{"compound": "free-standing (011) slab of monoclinic (P21/c) HfO2 with 8 cation layers", "system": "with 3 × (O replaced by NH) on each face per 37 Å² cell", "method": "r2SCAN+rVV10", "remark": "not checked against measurements", "average Bader charge per cation in cation layer 1 from each surface, both sides averaged [e]": 2.50, "average Bader charge per cation in cation layer 2 from each surface, both sides averaged [e]": 2.58, "average Bader charge per cation in cation layer 3 from each surface, both sides averaged [e]": 2.64, "average Bader charge per cation in cation layer 4 from each surface, both sides averaged [e]": 2.65}
{"compound": "a free-standing (110) film of 4 cation layers cut from non-polar orthorhombic (Pbcn) Hf0.5Zr0.5O2", "system": "indexed on a 5.0 × 5.7 × 5.2 Å cell, Hf and Zr in alternate planes, bare", "method": "r2SCAN+rVV10", "remark": "not checked against measurements", "average Bader charge per cation in cation layer 1 from each surface, both sides averaged [e]": 2.63, "average Bader charge per cation in cation layer 2 from each surface, both sides averaged [e]": 2.68}